DFT results

[DFT-HSE06] m-hafnium oxide, pair made of a barium atom occupying a hafnium lattice site and a sulfur atom occupying an oxygen lattice site (Ba(Hf)–S(O)), charge +1, spin 1/2, on the O site with 3 Hf at a mean 2.08 Å, about C1 symmetry, nucleus: O with 4 Hf at 2.12 to 2.29 Å and 1 O at 2.44 Å, 2.78 Å from the atom with the most spin (remark: this charge is never the stable one): oxygen-17 hyperfine interaction tensor eigenvalue closest to zero = -1.77 MHz, ¹⁷O A-tensor eigenvalue of intermediate magnitude = -1.90 MHz, largest-magnitude principal value of the ¹⁷O hyperfine tensor = -8.39 MHz, core spin-polarisation contribution to A_iso(¹⁷O) = 1.53 MHz
[DFT-HSE06] α-alumina, pair made of an yttrium atom occupying an aluminum lattice site and an yttrium atom occupying an aluminum lattice site (Y(Al)–Y(Al)), charge +2, spin 1, about C1 symmetry, nucleus: O with 3 Al at 1.89 to 2.01 Å and 1 Y at 2.52 Å, 7.33 Å from the atom with the most spin: oxygen-17 hyperfine interaction tensor eigenvalue closest to zero = 24.6 MHz, ¹⁷O A-tensor eigenvalue of intermediate magnitude = 24.7 MHz, largest-magnitude principal value of the ¹⁷O hyperfine tensor = -121 MHz, core spin-polarisation contribution to A_iso(¹⁷O) = 41.1 MHz
[DFT-HSE06] monoclinic zirconia, pair made of a nitrogen atom occupying an oxygen lattice site and a silicon atom occupying a zirconium lattice site (N(O)–Si(Zr)), charge +2, spin 1/2, on the O site with 3 Zr at a mean 2.09 Å, about C1 symmetry, nucleus: O with 1 N at 1.36 Å and 2 Zr at 2.08 to 2.20 Å, 1.36 Å from the atom with the most spin: oxygen-17 hyperfine interaction tensor eigenvalue closest to zero = 11.0 MHz, ¹⁷O A-tensor eigenvalue of intermediate magnitude = 14.8 MHz, largest-magnitude principal value of the ¹⁷O hyperfine tensor = -82.5 MHz, core spin-polarisation contribution to A_iso(¹⁷O) = 24.8 MHz